Calculated properties

When low-cristobalite AlPO4 (space group C2221) is calculated with DFT (r2SCAN), the Al-projected mean phonon frequency is 488 cm-1, the P-projected mean phonon frequency is 668 cm-1 and the O-projected mean phonon frequency is 536 cm-1.
When GaBiO3 (space group #54) is calculated with DFT (r2SCAN), the percentage lattice strain Δa/a at 1% volume dilatation is 0.30, the percent change in lattice parameter b per 1% change in volume is 0.07 and the Δc/c (%) per 1% ΔV/V is 0.63.
We ran HSE06 + spin-orbit coupling on mobile electrons in Cu2SrO4 (space group #88) and found that its Seebeck coefficient S at T = 300 K and doping concentration 1e+18 cm⁻³ is -641 μV/K, its Seebeck coefficient S at T = 300 K and doping concentration 1e+19 cm⁻³ is -443 μV/K, its Seebeck coefficient S at T = 300 K and doping concentration 1e+20 cm⁻³ is -251 μV/K and its Seebeck coefficient S at T = 300 K and doping concentration 1e+21 cm⁻³ is -91 μV/K.
We ran HSE06 + spin-orbit coupling on mobile electrons in silicon ditelluride (space group #122) and found that its Seebeck coefficient S at T = 900 K and doping concentration 1e+18 cm⁻³ is -607 μV/K, its Seebeck coefficient S at T = 900 K and doping concentration 1e+19 cm⁻³ is -410 μV/K, its Seebeck coefficient S at T = 900 K and doping concentration 1e+20 cm⁻³ is -220 μV/K and its Seebeck coefficient S at T = 900 K and doping concentration 1e+21 cm⁻³ is -78 μV/K.
When mobile electrons in Zr3PbO7 (space group #11) is calculated with HSE06 + spin-orbit coupling, the Seebeck coefficient S at T = 900 K and doping concentration 1e+18 cm⁻³ is -655 μV/K, the Seebeck coefficient S at T = 900 K and doping concentration 1e+19 cm⁻³ is -457 μV/K, the Seebeck coefficient S at T = 900 K and doping concentration 1e+20 cm⁻³ is -261 μV/K and the Seebeck coefficient S at T = 900 K and doping concentration 1e+21 cm⁻³ is -78 μV/K.
We ran HSE06 + spin-orbit coupling on mobile electrons in NbO5As (space group #85) and found that its Seebeck coefficient S at T = 300 K and doping concentration 1e+18 cm⁻³ is -513 μV/K, its Seebeck coefficient S at T = 300 K and doping concentration 1e+19 cm⁻³ is -317 μV/K, its Seebeck coefficient S at T = 300 K and doping concentration 1e+20 cm⁻³ is -141 μV/K and its Seebeck coefficient S at T = 300 K and doping concentration 1e+21 cm⁻³ is -35 μV/K.
When CdTe (F-43m) is measured, the bulk modulus is 42.1 GPa. We ran r2SCAN+rVV10 on wurtzite cadmium(II) telluride and found that its wavenumber shift per unit pressure of the highest-lying mode is 6.3 cm-1/GPa, its γi of the highest-frequency mode is 1.80, its lowest mode gamma of vibrations at 50 cm-1 or higher is 0.7 and its incompressibility is 42 GPa.
We ran r2SCAN+U on Mg14CoMnO16 (space group P4/mmm) and found that its square root of the per-axis mean-square displacement (MSD) of Mg at 0 K is 0.047 Å, its square root of the per-axis mean-square displacement (MSD) of Co at 0 K is 0.038 Å, its square root of the per-axis mean-square displacement (MSD) of Mn at 0 K is 0.039 Å and its square root of the per-axis mean-square displacement (MSD) of O at 0 K is 0.051 Å.
We ran DFT (r2SCAN) on AuGeAs (space group #5) and found that its highest polar longitudinal optical phonon frequency is 260 cm-1.
We ran r2SCAN + spin-orbit coupling on mobile electrons in CuLaBaSe3 (space group #63) and found that its max. power factor/τ (T = 300 K) is 3.7 ×10¹⁰ W/(m K² s), its max. power factor/τ (T = 600 K) is 10 ×10¹⁰ W/(m K² s) and its max. power factor/τ (T = 900 K) is 18 ×10¹⁰ W/(m K² s).
We ran r2SCAN+U on AlCo5O8 (space group #166) and found that its average on-site harmonic force constant for cobalt is 389 N/m, its average on-site harmonic force constant for aluminum is 321 N/m and its average on-site harmonic force constant for oxygen is 281 N/m.
We ran DFT (r2SCAN) on AlSrGeF (space group #129) and found that its square root of the per-axis mean-square displacement (MSD) of Sr at 298 K is 0.097 Å, its square root of the per-axis mean-square displacement (MSD) of Al at 298 K is 0.094 Å, its square root of the per-axis mean-square displacement (MSD) of Ge at 298 K is 0.091 Å and its square root of the per-axis mean-square displacement (MSD) of F at 298 K is 0.104 Å.
We ran r2SCAN+U on CaNi(CO3)2 (space group R-3) (at 300 K) and found that its cubic anharmonicity of the forces at classical thermal amplitudes as a percentage of the harmonic term is 13, its percentage of the inverse lifetime of heat-carrying phonons due to four-phonon collisions is 10 and its Wigner coherence term as a percentage of total κL is 5.
When mobile electrons in HoKS2 (space group #166) is calculated with r2SCAN + spin-orbit coupling, the Seebeck coefficient S at T = 900 K and doping concentration 1e+18 cm⁻³ is -681 μV/K, the Seebeck coefficient S at T = 900 K and doping concentration 1e+19 cm⁻³ is -483 μV/K, the Seebeck coefficient S at T = 900 K and doping concentration 1e+20 cm⁻³ is -288 μV/K and the Seebeck coefficient S at T = 900 K and doping concentration 1e+21 cm⁻³ is -119 μV/K.
We ran r2SCAN+U on Pt2NiZnO6 (space group #65) (remark: without LO-TO splitting) and found that its highest-frequency Γ mode without LO–TO splitting is 745 cm-1.
We ran DFT (r2SCAN) on VBaN3 (space group #63) (remark: has imaginary modes; may be too low, without LO-TO splitting) and found that its maximum phonon frequency is 1182 cm-1.